Simulation summary

ordered AlP0.5Sb0.5 in R3m / PET-OMAD-S (machine-learned potential) / heat of formation -0.3 eV/atom
TiAlRu2 in P4/mmm / r2SCAN / heat of formation -0.8 eV/atom
RhCuAl2 in P3m1 / PET-MAD-S 1.6 (machine-learned potential) / heat of formation -0.2 eV/atom
Heusler LuNi2Sn / AM05 (remark: doubtful: it includes the strain energy of another functional's geometry) / heat of formation -0.5 eV/atom
RuCoNiAl3 in P4mm / LDA / heat of formation -0.7 eV/atom
C1 Hf1 N2 Nb2 in I4/mmm / PBEsol / heat of formation -1.2 eV/atom
As1 C1 Na1 O1 in R3m / SCAN / heat of formation -0.4 eV/atom
C1 Mo2 N2 Nb1 in I4mm / SevenNet-l3i5 (machine-learned potential) (remark: doubtful: it relaxed to a cell whose proportions differ from the given one's by over 8%) / heat of formation -0.4 eV/atom
VNbN2 in P-6m2 / revPBE / heat of formation -1.1 eV/atom
Al1 Ta1 in P4/mmm / PBE / heat of formation -0.2 eV/atom [observed: Al1 Ta1 (phase not stated): formation enthalpy = -0.416 eV/atom (298 K)]
C4 Nb3 Ti1 in Pm-3m / PBE (remark: doubtful: it includes the strain energy of another functional's geometry) / heat of formation -0.7 eV/atom
2H-SiC, starting from the wurtzite structure / PET-MAD-S 1.6+D3(BJ) (machine-learned potential) / heat of formation -0.4 eV/atom [observed: SiC (cubic, beta, F-43m): formation enthalpy = -65.3 kJ/mol, or -0.338 eV/atom (298.15 K)]
Cs2AgSbCl6 double perovskite in Fm-3m / optB88-vdW / heat of formation -1.6 eV/atom
Ag1 Mg2 Rh1 in Fm-3m / LDA / heat of formation -0.4 eV/atom
Cu1 Rh1 Ti2 in P4mm / PET-OMat-S (machine-learned potential) / heat of formation -0.4 eV/atom
Ba3 Pb1 Se4 in Pm-3m / PET-OMAD-S (machine-learned potential) / heat of formation -1.6 eV/atom
ZrTiSi in R3m / LDA / heat of formation -0.3 eV/atom
tetragonal TlInSe2 in I4/mcm / LDA (remark: doubtful: it includes the strain energy of another functional's geometry) / heat of formation -0.4 eV/atom
Sn1 Ti1 Y1 in P4/nmm / LDA / heat of formation -0.6 eV/atom
Mo3 Ti1 in Pm-3n / PET-OMat-S (machine-learned potential) / heat of formation 0.0 eV/atom
Ag1 Cu1 Sn1 in F-43m / PET-OMat-S (machine-learned potential) / heat of formation 0.0 eV/atom
Pt2 Si2 Zr1 in I4/mmm / PBEsol / heat of formation -0.9 eV/atom
Al1 In1 O3 in R3m / MACE-MPA-0 (machine-learned potential) / heat of formation -2.4 eV/atom
RuAu in P-6m2 / LDA / heat of formation 0.5 eV/atom